Calculated properties

gas-phase reaction SnMe2(NMe2)2 → SnMe2(NMe2) + NMe2 by a collision-limit estimate on CCSD(T)//PBE0-D3(BJ) (remark: not checked against measurements) => log10(k∞,max/s⁻¹) at 200 °C -9.0, log10(k∞,max/s⁻¹) at 300 °C -4.0, log10(k∞,max/s⁻¹) at 400 °C -0.5